| formula | space group | case | method | remark | result | measured |
|---|---|---|---|---|---|---|
| HgC4N2H4Br2 | C2/m | neutral Br vacancy, 26 atoms per supercell | r2SCAN+D3(BJ) | - | net spin magnetization integrated over the cell 1 μ_B; maximum site-projected spin moment 0.270 μ_B | - |
| TaPt2Ni | Pmmn | - | PET-OMat-S (machine-learned potential) | - | atomic volume 14.8 Å3/atom | - |
| UNi4Zn | F-43m | substitutional Mg impurity at the Zn site, sublattice concentration 1/4 | r2SCAN+SOC | - | near-Fermi-level density of states (DOS, window half-width ≈ 0.4 eV) 1.216 states/eV per atom | - |
| rhombohedral Bi2Se3 | - | substitutional Al impurity at the Bi site, sublattice concentration 1/14 | rVV10 | - | energy of substitution -0.55 eV | - |
| TiTaCo2Al4 | P4mm | substitutional Hf impurity at the Ta site, sublattice concentration 1/4 | SevenNet-l3i5 (machine-learned potential) | doubtful: it relaxed to a cell whose proportions differ from the given one's by over 8% | energy of substitution -0.16 eV | - |
| SrAg2Zn | R3m | - | DFT (r2SCAN) | - | heat of formation -0.19 eV/atom | - |
| V5MoFe4 (110) | P4/mmm | film 4.1 angstroms in thickness | DFT (r2SCAN) | doubtful | work function 4.49 eV | - |
| W7Mo5 | C2/m | - | DFT-PBEsol | without LO-TO splitting | highest-frequency Γ mode without LO–TO splitting 268 1/cm | - |
| ZrAuGa | Pnma | (110) surface, 5.2 Å film | hybrid DFT (HSE06) | - | calculated band-gap energy 0.00 eV | - |
| CaTaN2 (10-10) | R-3m | film 4.5 angstroms in thickness | TASK | - | near-Fermi-level density of states (DOS, window half-width ≈ 0.2 eV) 0.304 states/eV per atom | - |
| Ge8Se3STe4 | - | freestanding sheet | DFT (LDA) | doubtful: it includes the strain energy of another functional's geometry | ΔE_mix vs. isostructural 2D Ge2SeTe and 2D Ge2STe -0.396 meV atom⁻¹ | - |
| half-Heusler LiZnAs | F-43m | (110) surface, 16.6 Å film | rev-vdW-DF2 | - | VBM depth below vacuum 4.15 eV | - |
| Ba2LaTaO6 | R-3 | substitutional Mg impurity at the Ta site, sublattice concentration 1/4 | hybrid DFT (HSE06) | doubtful: it includes the strain energy of another functional's geometry | energy of substitution 10.81 eV | - |
| antifluorite Li2O | - | substitutional Hg impurity at the Li site, sublattice concentration 1/32 | r2SCAN+D4 | - | calculated maximum bandgap in the neighbourhood of the Fermi energy 2.284 eV; calculated E_LUMO − E_HOMO 0.682 eV | undoped Li2O (Fm-3m): band gap 8.0 eV (single crystal) |
| LaRh6Ge3As | P-6m2 | - | rVV10 | - | near-Fermi-level density of states (DOS, window half-width ≈ 0.4 eV) 0.407 states/eV per atom | - |
| Co2Pt3Cu | P4/mmm | - | EAM (force field) | without LO-TO splitting | highest-frequency Γ mode without LO–TO splitting 245 1/cm | - |
| Ti2Al | Pnma | (100) surface, 10.2 Å film | r2SCAN+D3(BJ) | - | work function 3.73 eV | - |
| LaSbO4 | C2/c | substitutional P impurity at the O site (4-fold site), sublattice concentration 1/16 | DFT-PBEsol | - | net spin magnetization integrated over the cell 1 μ_B; maximum site-projected spin moment 0.404 μ_B | - |
| MnBiVO5 | P1 | substitutional Ag impurity at the Mn site, sublattice concentration 1/4 | DFT (r2SCAN) | - | net spin magnetization integrated over the cell 4 μ_B; maximum site-projected spin moment 4.244 μ_B | - |
| LaY4Au5 | P4/mmm | - | HISS | - | calculated band-gap energy 0.00 eV | - |
| RuNi4Al5 (101) | P4/mmm | film 11.4 angstroms in thickness | hybrid DFT (HSE06) | doubtful: it includes the strain energy of another functional's geometry | surface formation energy 2.56 J/m2 | - |
| Mg2IrAl3 | P63/mmc | neutral Ir on the Al site, 36 atoms per supercell | HSEsol | - | near-Fermi-level density of states (DOS, window half-width ≈ 0.4 eV) 0.332 states/eV per atom | - |
| KIn5S8 | C2/m | - | DFT-PBEsol | - | a 18.98 Å; lattice constant b 3.848 Å; unit cell dimension c 9.197 Å | - |
| BaCuPS4 (100) | I-4 | film 10.1 angstroms in thickness | DFT (r2SCAN) | - | electron affinity 2.77 eV | - |
| AgAlSe2O8 | C2/m | substitutional In impurity at the Al site, sublattice concentration 1/4 | DD-RSH-CAM | - | calculated maximum bandgap in the neighbourhood of the Fermi energy 6.088 eV; calculated E_LUMO − E_HOMO 6.088 eV | - |
| LaPdGe2 (001) | Cmcm | film 4.4 angstroms in thickness | DFT-PBEsol | - | near-Fermi-level density of states (DOS, window half-width ≈ 0.2 eV) 0.896 states/eV per atom | - |
| CaPb2Te3 | Immm | - | hybrid DFT (HSE06) | - | calculated min. direct gap 1.910 eV | - |
| In7AsSb6 | Cm | substitutional Pb impurity at the In site (site 7 of 7), sublattice concentration 1/21 | DFT (LDA) | doubtful: it includes the strain energy of another functional's geometry | energy of substitution 0.93 eV | - |
| LaLu3Al4O12 | Im-3m | - | hybrid DFT (HSE06) | - | orientationally averaged effective hole mass (harmonic average) 0.753 m₀ | - |
| ScGeTe | P4/nmm | - | hybrid DFT (HSE06) | - | near-Fermi-level density of states (DOS, window half-width ≈ 0.2 eV) 0.372 states/eV per atom | - |
| SrCrF5 | C2/c | neutral F vacancy (site 1 of 3), 28 atoms per supercell | DFT (r2SCAN) | - | calculated maximum bandgap in the neighbourhood of the Fermi energy 1.041 eV; calculated E_LUMO − E_HOMO 0.933 eV | - |
| MgTi5 | P-6m2 | (11-20) surface, 5.8 Å film | PET-OMat-S (machine-learned potential) | - | surface formation energy 1.56 J/m2 | - |